Within PBEsol ΔSCF on r2SCAN+rVV10 geometries, a surface O atom (bonded to 2 H and Hf; donating an H bond to O; 0.4 Å above the adsorbate-free surface's top heavy atom) beside reacted HCOOH (split into CHO2 (on Hf) and H (on O)) on HfO2(-111) (monoclinic, hydroxylated, 2.3 terminal OH nm⁻² + 2.3 bridging OH nm⁻²) (adsorbate coverage of 0.76 per nm²) (remark: its lab check passed, but had no case like this; other products may be lower) is found to have a binding energy E_b of the oxygen 1s level with respect to the vacuum level of the surface without adsorbates (calibrated to one measured line) of 538.36 eV and an O 1s CLS relative to the substrate component of 3.02 eV.

Within r2SCAN ΔSCF on r2SCAN+rVV10 geometries, a surface O atom (bonded to Ga, and to Mo of the adsorbate; level with the adsorbate-free surface's top heavy atom) beside the adsorbed product of the step O-H* + MoO2Cl2 → O-MoO2Cl* + HCl on a-InGaZnO4 (6.9 OH/nm²) (adsorbate coverage of 0.86 per nm²) (remark: its lab check passed, but had no case like this; one small patch, and a learned potential made the glass; the surface is metastable, as it has a lower form; the product may have lower forms) is found to have a binding energy E_b of the oxygen 1s level with respect to the vacuum level of the surface without adsorbates (calibrated to one measured line) of 536.26 eV, an O 1s CLS relative to the substrate component of 1.72 eV, an O 1s core-level shift excluding final-state screening, relative to the same line of the substrate of 1.37 eV and a final-state component of the O 1s CLS (referenced to the substrate line) of 0.35 eV.

A surface O atom (bonded to Si, and to Zr of the adsorbate; 0.5 Å below the adsorbate-free surface's top heavy atom; one of 3 alike) beside the adsorbed product of the step O-H* + (O)2ZrCl2* → (O)3ZrCl* + HCl (earlier: ZrCl4 binds at O-H and loses Cl as HCl, then the grafted group loses Cl as HCl to another O-H) on a-SiO2 (4.1 OH/nm²) (adsorbate coverage of 0.69 per nm²) was studied in r2SCAN ΔSCF on r2SCAN+rVV10 geometries (remark: its lab check passed, but had no case like this; one small patch, and a learned potential made the glass; the surface is metastable, as it has a lower form; the product may have lower forms), where its binding energy E_b of the oxygen 1s level with respect to the vacuum level of the surface without adsorbates (calibrated to one measured line) equals 537.29 eV, its O 1s CLS relative to the substrate component equals -0.91 eV, its O 1s core-level shift excluding final-state screening, relative to the same line of the substrate equals -0.36 eV and its final-state component of the O 1s CLS (referenced to the substrate line) equals -0.55 eV.

Within r2SCAN ΔSCF on r2SCAN+rVV10 geometries, an O atom (in C3H9AlNO; bonded to C and Al; accepting 2 H bonds from N) of the adsorbed product of the step N-AlMe(OiPr)* + NH3 → N-Al(NH2)(OiPr)* + CH4 (earlier: AlMe2(OiPr) monomer binds at N-H and loses Me as CH4) on (10-10) surface of AlN with one NH2 group bound to each outermost aluminum atom and one hydrogen atom to each outermost nitrogen atom (adsorbate coverage of 1.08 per nm²) (remark: its lab check passed, but had no case like this; the product may have lower forms) is found to have a binding energy E_b of the oxygen 1s level with respect to the vacuum level of the surface without adsorbates (calibrated to one measured line) of 535.37 eV.